DFT results

Formula & Space group & System & Method & Remark & Isotropic hyperfine parameter a for zirconium-91 [MHz] \\
\hline
ordered Hf0.5Zr0.5O2 & Pc, monoclinic & O vacancy paired with Sr at the Hf position, polar orthorhombic phase, Hf and Zr in alternate (001) planes, charge +1, spin 1/2, on the O site with 2 Hf and 1 Zr at a mean 2.11 Å, about C1 symmetry, nucleus: Zr with 7 O at 2.06 to 2.29 Å, 2.09 Å from the atom with the most spin & HSE06 hybrid DFT & this charge is never the stable one; the isotropic part is numerically unsure by about 3 MHz; the isotropic part lacks core polarization & 13.0 \\
m-zirconia & - & Ir at the Zr position, charge 0, spin 1/2, about C1 symmetry, nucleus: Zr with 7 O at 2.05 to 2.26 Å, 3.2 Å from the atom with the most spin & DD-PBE0 on HSE06 geometries & hardly checked against measurements for such a metal; the isotropic part is numerically unsure by about 3 MHz; the isotropic part lacks core polarization & -16.5 \\